crystal & space group & method & result \\
\hline
NiCuGeS$_4$ & #74 & r²SCAN & resistivity–mean free path product along the worst axis 62.4 ×10⁻¹⁶ Ω m²; transport spin polarization 100 % \\
Chevrel phase Mo$_6$MgS$_8$ & - & r²SCAN & Im ε$_{inter}$ at ħω = 3 eV 14; Im ε$_{inter}$ at ħω = 5 eV 9.9 \\
IrMnCuO$_6$ & #15 & r²SCAN+U & ∂E$_g$/∂p -19.2 meV/GPa; calculated hydrostatic deformation potential of the gap (dE_g/dlnV) 2.61 eV; calculated derivative of the smallest direct gap with respect to ln V 2.93 eV; volume scaling exponent of the magnetic moment 0.54; bulk modulus of elasticity 136 GPa \\
SnGaKS$_4$ & #2 & r²SCAN+rVV10 & ΔE$_f$ -0.91 eV atom⁻¹ \\
orthorhombic Zn$_2$BaAs$_2$ & - & r²SCAN & bulk/shear modulus ratio 1.71; longitudinal wave speed c$_L$ 4.19 km s⁻¹; transverse elastic wave velocity v$_t$ 2.40 km s⁻¹; Debye-averaged speed of sound 2.67 km s⁻¹; Θ$_D$ 279 K; κ$_L$,min 0.62 W/mK \\
RhPd3Cu2 & P4/mmm & r²SCAN & Rh 4d contribution to N(E$_F$) in states per eV per Rh atom 1.06; Pd 4d contribution to N(E$_F$) in states per eV per Pd atom 0.48; Cu 3d contribution to N(E$_F$) in states per eV per Cu atom 0.21 \\
titanous fluoride & #15 & r²SCAN+U & elastic tensor component C$_{44}$ 34.7 GPa; elastic tensor component C$_{55}$ 37.5 GPa; elastic tensor component C$_{66}$ 28.6 GPa; elastic tensor component C$_{15}$ 22.5 GPa; elastic tensor component C$_{25}$ -22.9 GPa; elastic tensor component C$_{35}$ 2.6 GPa \\
Bi$_2$Zr$_6$Sb & #189 & r²SCAN & bare conduction-electron plasma energy E$_p$ 2.06 eV; lowest bare plasma energy over all polarisations 1.94 eV; lowest plasmon energy 16.71 eV; plasmonic quality factor −ε$_1$/ε$_2$ at 633 nm 0.26; opaque-surface solar absorptance α$_{sol}$ 45 %; visible light transmittance of a 10 nm film 31 % \\